Crystal & Space group & Case & Theory & Result \\
\hline
LuNi4In & F-43m & element: H & r²SCAN & calculated bandgap of the H-filled structure 0.00 eV \\
potassium pentafluoroantimonate & Cmcm & - & r2SCAN+rVV10 & mass density 3.77 g cm⁻³; energy relative to competing phases -47 meV/atom; cohesive energy 4.00 eV atom⁻¹ \\
Al1 O8 Rb1 Si3 & P1 & - & the learned potential PET-MAD, at its own relaxed structure and not DFT's & volume V after geometry optimisation with a machine-learned force field 16.39 A^3/atom; MLIP formation energy (MLIP-relaxed structures) -3.020 eV atom⁻¹; MLIP energy above competing phases (MLIP-relaxed structures) 29 meV/atom \\
strontiofluorite (strontium difluoride) & - & - & PBEsol ΔSCF estimate, scaled to measurement & estimated energy of the first Ce³⁺ 4f–5d absorption band 4.13 eV \\